DFT results

crystal; symmetry; theory; result
Sn₂NCl; P4̄m2, no. 115; LDA; lowest optical phonon at the zone centre (negative if imaginary) -43.50 cm⁻¹
ordered Ge₀.₅Sn₀.₅O₂; P6₃, no. 173; SevenNet-0 (machine-learned potential); volume 21.4 Å³ per atom